Computed values

Crystal  Symmetry  System  Method  Remark  Result  experiment
CaTiF5  C2/c  at 300 K  r2SCAN+U  -  lattice thermal conductivity 2.3 W/(m K); isotopically pure lattice thermal conductivity 2.3 W/(m K); lattice thermal conductivity in 100 nm grains 2.1 W/(m K); lattice thermal diffusivity 0.98 mm²/s; isochoric heat capacity 2.35 MJ/(m³ K); heat capacity weighted anharmonic linewidth percent of frequency 7.8  -
SrCaSeS  R3m  at 600 K  r2SCAN+rVV10  -  lattice thermal conductivity (a) 3.5 W/(m K); lattice thermal conductivity (b) 3.5 W/(m K); lattice thermal conductivity (c) 3.3 W/(m K)  -
NdCrOS2  C2/m  at 600 K  DFT-r2SCAN  -  lattice thermal conductivity 4.0 W/(m K); isotopically pure lattice thermal conductivity 4.1 W/(m K); lattice thermal conductivity in 100 nm grains 3.0 W/(m K); lattice thermal diffusivity 1.7 mm²/s; isochoric heat capacity 2.36 MJ/(m³ K); heat capacity weighted anharmonic linewidth percent of frequency 1.9  -
Na2Cu2TeO6  C2/m  at 600 K  DFT-r2SCAN  -  lattice thermal conductivity 3.3 W/(m K); isotopically pure lattice thermal conductivity 3.3 W/(m K); lattice thermal conductivity in 100 nm grains 2.7 W/(m K); lattice thermal diffusivity 1.0 mm²/s; isochoric heat capacity 3.16 MJ/(m³ K); heat capacity weighted anharmonic linewidth percent of frequency 4.3  -
SrSiTeO6  P312  at 600 K  DFT-r2SCAN  -  lattice thermal conductivity (a) 6.1 W/(m K); lattice thermal conductivity (b) 6.1 W/(m K); lattice thermal conductivity (c) 3.0 W/(m K)  -
MnInHfS3  Cmcm  at 300 K  DFT-r2SCAN  metallic, and in good metals electrons carry most of the heat; the lattice part leaves out scattering by electrons, so may be too high  lattice thermal conductivity (a) 1.2 W/(m K); lattice thermal conductivity (b) 0.30 W/(m K); lattice thermal conductivity (c) 0.97 W/(m K)  -
antiperovskite Sr3GeO  Pnma  at 600 K  r2SCAN+rVV10  -  lattice thermal conductivity 1.1 W/(m K); isotopically pure lattice thermal conductivity 1.1 W/(m K); lattice thermal conductivity in 100 nm grains 0.97 W/(m K); lattice thermal diffusivity 0.68 mm²/s; isochoric heat capacity 1.61 MJ/(m³ K); heat capacity weighted anharmonic linewidth percent of frequency 6.5  -
Sr2MgBiSb  Cmc21  at 600 K  r2SCAN+rVV10  -  lattice thermal conductivity (a) 1.1 W/(m K); lattice thermal conductivity (b) 0.62 W/(m K); lattice thermal conductivity (c) 0.73 W/(m K)  -
TiSnS3  Pnma  at 300 K  r2SCAN+rVV10  -  lattice thermal conductivity (b) 2.8 W/(m K)  -
ordered Hf0.875Ti0.125O2  P1  at 300 K  DFT-r2SCAN  -  lattice thermal conductivity 4.6 W/(m K); isotopically pure lattice thermal conductivity 4.6 W/(m K); lattice thermal conductivity in 100 nm grains 3.3 W/(m K); lattice thermal diffusivity 1.6 mm²/s; isochoric heat capacity 2.84 MJ/(m³ K); heat capacity weighted anharmonic linewidth percent of frequency 2.3  -
barium yttrium oxide  Cmcm  at 300 K  DFT-r2SCAN  -  lattice thermal conductivity (a) 9.5 W/(m K); lattice thermal conductivity (b) 5.5 W/(m K); lattice thermal conductivity (c) 6.3 W/(m K)  BaY2O4 (orthorhombic, Pnma): thermal conductivity 3.1 W/(m K) (298 K)
Ba2NbWN5  Cmc21  at 300 K  DFT-r2SCAN  -  lattice thermal conductivity 3.5 W/(m K); isotopically pure lattice thermal conductivity 3.5 W/(m K); lattice thermal conductivity in 100 nm grains 2.7 W/(m K); lattice thermal diffusivity 1.8 mm²/s; isochoric heat capacity 1.91 MJ/(m³ K); heat capacity weighted anharmonic linewidth percent of frequency 2.3  -
SnS2  R-3m  at 600 K  r2SCAN+rVV10  -  lattice thermal conductivity 4.8 W/(m K); isotopically pure lattice thermal conductivity 4.9 W/(m K); lattice thermal conductivity in 100 nm grains 3.7 W/(m K); lattice thermal diffusivity 2.8 mm²/s; isochoric heat capacity 1.75 MJ/(m³ K); heat capacity weighted anharmonic linewidth percent of frequency 4.1  -
K3BiSe3  P213  at 300 K  r2SCAN+rVV10  -  lattice thermal conductivity 0.47 W/(m K); isotopically pure lattice thermal conductivity 0.47 W/(m K); lattice thermal conductivity in 100 nm grains 0.40 W/(m K); lattice thermal diffusivity 0.38 mm²/s; isochoric heat capacity 1.24 MJ/(m³ K); heat capacity weighted anharmonic linewidth percent of frequency 4.1  -
Rb6AlSb3  P21/m  at 300 K  r2SCAN+rVV10  -  lattice thermal conductivity 0.38 W/(m K); isotopically pure lattice thermal conductivity 0.38 W/(m K); lattice thermal conductivity in 100 nm grains 0.34 W/(m K); lattice thermal diffusivity 0.37 mm²/s; isochoric heat capacity 1.02 MJ/(m³ K); heat capacity weighted anharmonic linewidth percent of frequency 4.2  -
ditungsten nitride  P63/mmc  at 600 K  DFT-r2SCAN  metallic, and in good metals electrons carry most of the heat; by r2SCAN, their part is 33 W/(m K) at 300 K; the lattice part leaves out scattering by electrons, so may be too high  lattice thermal conductivity (a) 74 W/(m K); lattice thermal conductivity (b) 74 W/(m K); lattice thermal conductivity (c) 22 W/(m K)  -